Calculated properties

formula & space group & case & theory & result \\
\hline
BaCaRu2Ge2 & P4mm & 99Ru Mössbauer spectrum & r2SCAN & chemical isomer shift of Ru relative to ruthenium metal -0.47 mm/s; ruthenium nuclear quadrupole coupling e²Qq 0.57 mm/s; electric field gradient V$_{zz}$ at Ru 7.38 ×10²¹ V/m²; electric field gradient asymmetry η at the ruthenium nucleus 0.09 \\
cubic SrLa$_3$Ru & Pm-3m & ruthenium-99 Mössbauer spectra & r2SCAN & chemical isomer shift of Ru relative to ruthenium metal 0.28 mm/s; ruthenium nuclear quadrupole coupling e²Qq 0.00 mm/s \\
cubic FeRuRhSi & F-43m & ruthenium-99 Mössbauer spectra & r2SCAN & chemical isomer shift of Ru relative to ruthenium metal -0.45 mm/s; ruthenium nuclear quadrupole coupling e²Qq 0.00 mm/s \\
cubic LiYRuH$_6$ & F-43m & ruthenium-99 Mössbauer spectra & r2SCAN & chemical isomer shift of Ru relative to ruthenium metal -0.06 mm/s; ruthenium nuclear quadrupole coupling e²Qq 0.00 mm/s \\
Cu5RuBr12 & C2/m & 99Ru Mössbauer spectrum & r²SCAN+rVV10 & chemical isomer shift of Ru relative to ruthenium metal -0.70 mm/s; ruthenium nuclear quadrupole coupling e²Qq 0.57 mm/s; electric field gradient V$_{zz}$ at Ru 7.33 ×10²¹ V/m²; electric field gradient asymmetry η at the ruthenium nucleus 0.72 \\
orthorhombic CrRuIr$_2$ & Pmm2 & ruthenium-99 Mössbauer spectra & r2SCAN & chemical isomer shift of Ru relative to ruthenium metal -0.06 mm/s; ruthenium nuclear quadrupole coupling e²Qq 0.18 mm/s; electric field gradient V$_{zz}$ at Ru 2.28 ×10²¹ V/m²; electric field gradient asymmetry η at the ruthenium nucleus 0.54 \\
Th2Ru2Tl & Cmmm & 99Ru Mössbauer spectrum & r2SCAN & chemical isomer shift of Ru relative to ruthenium metal -0.15 mm/s; ruthenium nuclear quadrupole coupling e²Qq -1.02 mm/s; electric field gradient V$_{zz}$ at Ru -13.1 ×10²¹ V/m²; electric field gradient asymmetry η at the ruthenium nucleus 0.24 \\
MgRuRhSb & F-43m & 99Ru Mössbauer spectrum & r2SCAN & chemical isomer shift of Ru relative to ruthenium metal -0.77 mm/s; ruthenium nuclear quadrupole coupling e²Qq 0.00 mm/s \\
tetragonal SrTaRuAs$_2$ & I-4m2 & ruthenium-99 Mössbauer spectra & r2SCAN & chemical isomer shift of Ru relative to ruthenium metal -0.50 mm/s; ruthenium nuclear quadrupole coupling e²Qq 0.78 mm/s; electric field gradient V$_{zz}$ at Ru 10.1 ×10²¹ V/m²; electric field gradient asymmetry η at the ruthenium nucleus 0.00 \\
monoclinic Ca$_2$LaRuC$_4$ & C2/m & ruthenium-99 Mössbauer spectra & r2SCAN & chemical isomer shift of Ru relative to ruthenium metal 0.01 mm/s; ruthenium nuclear quadrupole coupling e²Qq -1.77 mm/s; electric field gradient V$_{zz}$ at Ru -22.8 ×10²¹ V/m²; electric field gradient asymmetry η at the ruthenium nucleus 0.11 \\
Ag$_{3}$F$_{8}$Ru & C222 & 99Ru Mössbauer spectrum & r2SCAN & chemical isomer shift of Ru relative to ruthenium metal -0.17 mm/s; ruthenium nuclear quadrupole coupling e²Qq 0.74 mm/s; electric field gradient V$_{zz}$ at Ru 9.57 ×10²¹ V/m²; electric field gradient asymmetry η at the ruthenium nucleus 0.25 \\
hexagonal Sc$_3$Ru$_3$GeP$_2$ & P-62m & ruthenium-99 Mössbauer spectra & r2SCAN & chemical isomer shift of Ru relative to ruthenium metal -0.40 mm/s; ruthenium nuclear quadrupole coupling e²Qq 0.30 mm/s; electric field gradient V$_{zz}$ at Ru 3.83 ×10²¹ V/m²; electric field gradient asymmetry η at the ruthenium nucleus 0.51 \\